Simulation summary

Task: estimate the r2SCAN+rVV10 result for a freestanding Hf0.5Zr0.5O2 membrane with (100) faces and 8 cation layers, derived from the tetragonal P42/nmc polymorph (indexed on a 3.6 × 3.6 × 5.2 Å cell, Hf and Zr in alternate planes, 1×2 cell, bare) (remark: not checked against measurements; it may have no barrier to the lower form; only metastable).
Answer: average bond length in cation layer 7 from the surface with the higher vacuum level 2.139 angstrom and average bond length in cation layer 8 from the surface with the higher vacuum level 2.115 angstrom